{"formula": "MoOCl3 adsorbed on Mo(110) precovered with 8.0 Cl per nm²", "case": "1.12 nm² cell", "xc": "rev-vdW-DF2", "remark": "this method missed its lab check on clean surfaces; the layer rearranges into a higher form than its reference, and a lower one may exist", "chemisorption or physisorption energy (negative if bound) [eV]": -1.01}
{"formula": "SiH3(NMe2) adsorbed on β-Si3N4(0001) with 6.0 Cl and 6.0 NH per nm²", "case": "coverage 0.67 per nm², intact", "xc": "HSE06-D3//r2SCAN+rVV10", "remark": "not checked against measurements", "E_slab+ads − E_slab − E_ads,free [eV]": -0.38}
{"formula": "MoO2Cl2 on Si(111) whose top Si atoms each carry one F", "case": "intact molecule, surface coverage 0.87 nm^-2", "xc": "RPBE-D3//r2SCAN+rVV10", "remark": "not checked against measurements; an idealized termination", "E_slab+ads − E_slab − E_ads,free [eV]": -0.29}
{"formula": "(CH3)2NNH2 on Ru(0001) with 9.8 preadsorbed NH per nm²", "case": "periodic surface cell of 1.02 square nanometres", "xc": "r2SCAN+rVV10//rev-vdW-DF2", "remark": "the same calculation in rev-vdW-DF2 missed its lab check on clean surfaces", "chemisorption or physisorption energy (negative if bound) [eV]": -0.74}
{"formula": "Sc(Me-amd)3 adsorbed on Al/Sc-terminated Al3Sc(111) precovered with 3.4 C2H5 per nm²", "case": "2.03 nm² cell, Me-amd: N,N'-dimethylacetamidinate", "xc": "r2SCAN+rVV10//rev-vdW-DF2", "remark": "the same calculation in rev-vdW-DF2 missed its lab check on clean surfaces", "chemisorption or physisorption energy (negative if bound) [eV]": -1.43, "ΔE_ads relative to the clean surface (positive = weaker adsorption) [eV]": 1.29}
{"formula": "CH4/(2×2)-O/Pt(111) with a quarter monolayer of fcc-site O", "case": "intact molecule, surface coverage 0.94 nm^-2", "xc": "r2SCAN+rVV10", "remark": "not checked against measurements", "E_slab+ads − E_slab − E_ads,free [eV]": -0.26}
{"formula": "InMe3 adsorbed on AlN(0001), with OH on three in four of the top Al atoms and H2O on the rest", "case": "intact molecule, surface coverage 1.00 nm^-2", "xc": "ωB97M-V//r2SCAN+rVV10", "remark": "not checked against measurements; the slab has an unscreened polarization field; the surface is metastable, as it has a lower form; a bond of the surface opens", "E_slab+ads − E_slab − E_ads,free [eV]": -0.98}
{"formula": "RuCp2 adsorbed on fluorinated MgO(111), with 13.1 bridging F per nm²", "case": "intact molecule, surface coverage 1.09 nm^-2", "xc": "RPBE-D3//r2SCAN+rVV10", "remark": "not checked against measurements", "E_slab+ads − E_slab − E_ads,free [eV]": -0.40}
{"formula": "IrCl(CO)3* on Si-terminated IrSi(011) (b < a < c) at a preadsorbed Ir coverage of 19.1 nm⁻²", "case": "periodic surface cell of 1.57 square nanometres", "xc": "RPBE//rev-vdW-DF2", "remark": "the same calculation in rev-vdW-DF2 missed its lab check on clean surfaces; an adsorbed state may be short-lived; it may split as it lands", "chemisorption or physisorption energy (negative if bound) [eV]": -1.96}
{"formula": "CH3CH(CH3)OH on Ir(111) with 2.9 preadsorbed PF3 per nm²", "case": "periodic surface cell of 1.03 square nanometres", "xc": "optB88-vdW//rev-vdW-DF2", "remark": "the same calculation in rev-vdW-DF2 missed its lab check on clean surfaces", "chemisorption or physisorption energy (negative if bound) [eV]": -1.08, "ΔE_ads relative to the clean surface (positive = weaker adsorption) [eV]": -0.16}
{"formula": "Si2H6 on the clean bixbyite In2O3(111) surface", "case": "intact molecule, surface coverage 0.56 nm^-2", "xc": "r2SCAN+rVV10", "remark": "not checked against measurements; at best metastable, as a reacted form is lower in r2SCAN+rVV10", "E_slab+ads − E_slab − E_ads,free [eV]": -0.71}
{"formula": "I adatom on Mo-precovered, Si-terminated Mo3Si(110) (17.7 Mo/nm²)", "case": "periodic surface cell of 1.35 square nanometres", "xc": "RPBE//rev-vdW-DF2", "remark": "the same calculation in rev-vdW-DF2 missed its lab check on clean surfaces", "chemisorption or physisorption energy (negative if bound) [eV]": -3.85, "ΔE_ads relative to the clean surface (positive = weaker adsorption) [eV]": -1.83}
{"formula": "Al(dmap)Cl2 adsorbed on Al-terminated NiAl(100)", "case": "dmap: 1-dimethylamino-2-propoxide", "xc": "optB88-vdW//rev-vdW-DF2", "remark": "the same calculation in rev-vdW-DF2 missed its lab check", "chemisorption or physisorption energy (negative if bound) [eV]": -2.69, "formation energy referenced to solid Al and gaseous CH4, H2O, NH3, HCl and H2 [eV]": -2.56}
{"formula": "W(NtBu)2(NMe2)2 adsorbed on bare bixbyite Y2O3(111)", "case": "intact molecule, surface coverage 0.52 nm^-2", "xc": "rev-vdW-DF2//r2SCAN+rVV10", "remark": "not checked against measurements", "E_slab+ads − E_slab − E_ads,free [eV]": -2.22}
{"formula": "CO adsorbed on zb-ZnS(110) with one H2S per top-layer Zn, 1/3 dissociated into SH and H", "case": "intact molecule, surface coverage 0.82 nm^-2", "xc": "rev-vdW-DF2//r2SCAN+rVV10", "remark": "not checked against measurements; the surface is metastable, as it has a lower form", "E_slab+ads − E_slab − E_ads,free [eV]": -0.17}
{"formula": "Si2Cl6 adsorbed on the Si-terminated (10-12) face of NbSi2 after preadsorption of 3.3 N(CH3)2 species per nm²", "case": "periodic surface cell of 1.53 square nanometres", "xc": "RPBE//rev-vdW-DF2", "remark": "the same calculation in rev-vdW-DF2 missed its lab check on clean surfaces; an adsorbed state may be short-lived", "chemisorption or physisorption energy (negative if bound) [eV]": 0.39, "ΔE_ads relative to the clean surface (positive = weaker adsorption) [eV]": -0.04}
{"formula": "CF2CCHC(CF2)OH adsorbed on Al/Cu-terminated θ-CuAl2(101)", "xc": "r2SCAN+rVV10//rev-vdW-DF2", "remark": "the same calculation in rev-vdW-DF2 missed its lab check", "chemisorption or physisorption energy (negative if bound) [eV]": -2.72, "energy of formation from H2O(g), CH4(g), HF(g) and H2(g) [eV]": 9.66}
{"formula": "Si2H6 on GaN(0001) with 75% of top Ga sites capped by OH and 25% by H2O", "case": "intact molecule, surface coverage 0.95 nm^-2", "xc": "RPBE-D3//r2SCAN+rVV10", "remark": "not checked against measurements; the slab has an unscreened polarization field; the surface is metastable, as it has a lower form", "E_slab+ads − E_slab − E_ads,free [eV]": -0.27}
{"formula": "CH4/GaAs(110)-(OH,H) with one OH on every top Ga and one H on every top As", "case": "intact molecule, surface coverage 0.74 nm^-2", "xc": "ωB97M-V//r2SCAN+rVV10", "remark": "not checked against measurements; the surface is metastable, as it has a lower form", "E_slab+ads − E_slab − E_ads,free [eV]": -0.16}
{"formula": "SiH2I2 adsorbed on chlorinated rutile TiO2(110), with 2.6 terminal Cl and 2.6 bridging Cl per nm²", "case": "coverage 0.87 per nm², intact", "xc": "r2SCAN+rVV10", "remark": "not checked against measurements; depends on the slab's thickness", "E_slab+ads − E_slab − E_ads,free [eV]": -0.81}
{"formula": "SiH3CH3* on Si-terminated PtSi(011) (b < a < c) at a preadsorbed Cl coverage of 6.3 nm⁻²", "case": "periodic surface cell of 1.58 square nanometres", "xc": "RPBE//rev-vdW-DF2", "remark": "the same calculation in rev-vdW-DF2 missed its lab check on clean surfaces; the surface itself rearranges", "chemisorption or physisorption energy (negative if bound) [eV]": 0.22, "ΔE_ads relative to the clean surface (positive = weaker adsorption) [eV]": 0.05}
{"formula": "Al(C2H5)3 on Al-precovered (17.2 nm⁻²), Al-terminated Al3Ta(110)", "case": "periodic surface cell of 1.4 square nanometres", "xc": "optB88-vdW//rev-vdW-DF2", "remark": "the same calculation in rev-vdW-DF2 missed its lab check on clean surfaces", "chemisorption or physisorption energy (negative if bound) [eV]": -1.07}
{"formula": "H2 adsorbed on the clean Cu(100) surface", "case": "intact molecule, surface coverage 0.99 nm^-2", "xc": "rev-vdW-DF2", "remark": "the same calculation in r2SCAN+rVV10 missed its lab check", "E_slab+ads − E_slab − E_ads,free [eV]": -0.04}
{"formula": "CH3CH(CH3)CH3 adsorbed on RuAl(110) exposing both Al and Ru atoms", "xc": "optB88-vdW//rev-vdW-DF2", "remark": "the same calculation in rev-vdW-DF2 missed its lab check", "chemisorption or physisorption energy (negative if bound) [eV]": -0.65, "formation energy relative to CH4(g) and H2(g) [eV]": 1.25}
{"formula": "SiMe3Cl adsorbed on bare monoclinic ZrO2(001)", "case": "intact molecule, surface coverage 0.93 nm^-2", "xc": "HSE06-D3//r2SCAN+rVV10", "remark": "not checked against measurements; the surface is metastable, as it has a lower form; at best metastable, as a reacted form is lower in r2SCAN+rVV10; a bond of the surface opens", "E_slab+ads − E_slab − E_ads,free [eV]": -1.57}
{"formula": "ZrCl4 adsorbed on the clean Au(111) surface", "case": "intact molecule, surface coverage 0.86 nm^-2", "xc": "r2SCAN+rVV10", "remark": "this method missed its lab check; the real surface's reconstruction is left out", "E_slab+ads − E_slab − E_ads,free [eV]": -0.78}
{"formula": "SiH3Cl/PF3-covered δ-Ni2Si(100) (b < a < c, Ni-terminated, 2.9 PF3/nm²)", "case": "periodic surface cell of 1.05 square nanometres", "xc": "rev-vdW-DF2", "remark": "this method missed its lab check on clean surfaces; an adsorbed state may be short-lived; it may split as it lands", "chemisorption or physisorption energy (negative if bound) [eV]": -1.61, "ΔE_ads relative to the clean surface (positive = weaker adsorption) [eV]": 0.23}
{"formula": "cyclo[CH2CH2CH2CHCH] adsorbed on Hf/N-terminated HfN(100)", "xc": "RPBE//rev-vdW-DF2", "remark": "the same calculation in rev-vdW-DF2 missed its lab check", "chemisorption or physisorption energy (negative if bound) [eV]": -0.15, "formation energy relative to CH4(g) and H2(g) [eV]": 5.22}
{"formula": "further Cl atom added to Rh(211) with an existing Cl coverage of 5.6 atoms nm⁻²", "case": "periodic surface cell of 1.07 square nanometres", "xc": "rev-vdW-DF2", "remark": "this method missed its lab check on clean surfaces", "chemisorption or physisorption energy (negative if bound) [eV]": -2.93, "ΔE_ads relative to the clean surface (positive = weaker adsorption) [eV]": 0.95}
{"formula": "adsorbed BF3 on β-Ga2O3(010) after fluorination to 2.9 terminal plus 8.7 bridging F per nm²", "case": "intact molecule, surface coverage 0.73 nm^-2", "xc": "ωB97M-V//r2SCAN+rVV10", "remark": "not checked against measurements; the surface is metastable, as it has a lower form", "E_slab+ads − E_slab − E_ads,free [eV]": -1.16}
{"formula": "Rh(CH2CHCH2)(CO)2* on Si-terminated RhSi(011) (MnP prototype, b < a < c) at a preadsorbed Si coverage of 12.6 nm⁻²", "case": "periodic surface cell of 1.58 square nanometres", "xc": "rev-vdW-DF2", "remark": "this method missed its lab check on clean surfaces; an adsorbed state may be short-lived; the search may have missed a lower arrangement of the layer", "chemisorption or physisorption energy (negative if bound) [eV]": -1.91, "ΔE_ads relative to the clean surface (positive = weaker adsorption) [eV]": 0.91}
{"formula": "CH2F2 adsorbed on bare monoclinic HfO2(-111)", "case": "coverage 0.76 per nm², intact", "xc": "HSE06-D3//r2SCAN+rVV10", "remark": "not checked against measurements", "E_slab+ads − E_slab − E_ads,free [eV]": -0.70}